Within B3LYP-D4/C-PCM with no outer waters, aqueous [Fe(H2P2O7)(H2O)4]⁺ (octahedral, sextet, ligand bound by 2 phosphoryl O, protonated at phosphoryl O ×2; ligand, in any protonation state: pyrophosphate) is found to have a shortest bond length from Fe to the ligand's phosphoryl O of 1.956 Å, a longest bond length from Fe to the ligand's phosphoryl O of 1.962 Å, a length of the shortest Fe–OH₂ bond of 2.071 angstrom and a max. iron–water bond length r(Fe–O<sub>w</sub>) of 2.092 angstrom.